pristine W(110), reaction Mo(NtBu)2(NMe2)2 → Mo(NtBu)(NMe2)2* + NtBu* (Mo(NtBu)2(NMe2)2 = bis(tert-butylimido)bis(dimethylamido)molybdenum) at a full inhibitor layer of butanethiol (bound by BuSH → C4H9* + S* + ½ H2; 2.7 per nm²), 1.48 nm² supercell by rev-vdW-DF2//r²SCAN+rVV10 (remark: not checked against measurements; the inhibitors move aside, over an unknown barrier) → reaction energy with the products still adsorbed, referenced to the separated reactants 1.31 eV
stepped H-terminated 4H-SiC(000-1) surface with bilayer-high steps, reaction Cl(g) + H* → HCl(g) (abstraction by a radical) at a surface Si atom at a step's edge, 2.62 nm² surface cell by ωB97M-V//r²SCAN+rVV10 (remark: not checked against measurements; a carrier lies partly on the slab's underside) → reaction energy with both reactants and products at infinite separation -0.47 eV